With DFT (r2SCAN), we obtain for Al substituting for Ge (next to 6 Fe and 3 Ta) in TaFeGe (P-62m) (16.7% Al) (remark: doubtful: the cells may be in different spin or electronic states, so their differences needn't come from the stated change) a unit cell dimension a of 6.585 Å, a lattice parameter c of 3.418 Å, a mean dopant–neighbour distance over the 9 closest atoms of 2.514 Å and a volume change per atom of 2.949 %.

Calculations on the (10-10) surface of Nb2FeGa3 (P63/mmc) (4.4 Å film) with DFT-PBEsol yield an electronic DOS in a window of about ±0.2 eV centered on the Fermi energy of 0.729 states/eV per atom, a spin polarization near the Fermi level of 13.38 % and a largest atomic spin magnetic moment of 1.516 μB.

With DFT (r2SCAN), we obtain for the (100) surface of Ag2HgSiSe4 (I-42m) (8.8 Å film) a surface energy per unit area of 0.5 J m⁻².

Calculations on neutral interstitial C in C15 ScAl2 (Sc-rich environment, 24 atoms per supercell) with MACE-MPA-0 (machine-learned potential) yield a ΔEf of 1.4 eV.

Calculations on ordered Zr0.75Ti0.25NiGe (P-43m) with PBE0 yield a calculated band gap of 1.5 eV.

With r2SCAN+rVV10, we obtain for a substitutional Au impurity at the Ni site in NiAgCu2 (P4/mmm) (substituted fraction x = 1/8) an energy of substitution of -0.2 eV.

Calculations on neutral interstitial H in Ba2TlNbO6 (R-3) (30 atoms per supercell) with optB88-vdW yield a calculated largest energy gap near the Fermi level of 1.688 eV and a calculated HOMO-LUMO energy gap ΔEHL of 0.000 eV.

Calculations on a substitutional Al impurity at the Si site in Cu5Si (Cm) (substituted fraction x = 1/6) with PET-MAD-S 1.6 (machine-learned potential) yield an energy of substitution of -0.5 eV.

With DFT (r2SCAN), we obtain for MgBeZn2Te4 (Pm) a transverse elastic wave velocity in the polycrystal of 2.191 km/s and a Debye temperature ΘD from the average sound velocity of 239.2 K.

With r2SCAN0, we obtain for Ag2SiSSe2 (Cmc21) a calculated band gap of 2.8 eV.

Calculations on double perovskite Sr2FeMoO6 (I4/m) with DFT (r2SCAN) yield an electronic DOS in a window of about ±0.2 eV centered on the Fermi energy of 0.175 states/eV per atom, a spin polarization near the Fermi level of -100 % and a largest atomic spin magnetic moment of 3.855 μB.

Calculations on Pd2Au (I4/mmm) with DFT (LDA) yield an electronic DOS in a window of about ±0.4 eV centered on the Fermi energy of 1.283 states/eV per atom.